r2SCAN run on CaW3O9 (space group P21/m) finished: magnetic moment per atom = 0.0 μB/atom
r2SCAN+rVV10 run on CuVO3 (space group C2/c) finished: magnetic moment per atom = 0.0 μB/atom
r2SCAN run on NiAs-type MnSb (space group P63/mmc) finished: magnetic moment per atom = 1.9 μB/atom; vs expt.: saturation moment per atom 1.75 μB
r2SCAN run on titanium telluride (Ti3Te2) (space group I4/mmm) finished: magnetic moment per atom = 0.0 μB/atom
r2SCAN run on sodium barium cobalt hydride (NaBaCoH6) (space group F-43m) finished: magnetic moment per atom = 0.0 μB/atom
r2SCAN run on Sc2Pt5Al intermetallic (space group Pbam) finished: magnetic moment per atom = 0.0 μB/atom
r2SCAN+rVV10 run on SbAsSe3 (space group P21/c) finished: magnetic moment per atom = 0.0 μB/atom
r2SCAN run on lutetium iridium platinum silicide (LuIrPtSi2) (space group P4/nmm) finished: magnetic moment per atom = 0.0 μB/atom